Computed values

According to DFT-HSE06, Hg₂ThF₆ in Ibam, #72 has a calculated band gap of 3.6 eV. According to DFT-HSE06, Pb(OH)₂ in Cmc2₁, #36 has a calculated band gap of 4.1 eV. At the DFT-HSE06 level, CaSi₂CN₂ in Cc, #9 shows a calculated band gap of 3.6 eV. At the DFT-HSE06 level, RbKTiSe₃ in Cmcm, #63 shows a calculated band gap of 2.0 eV.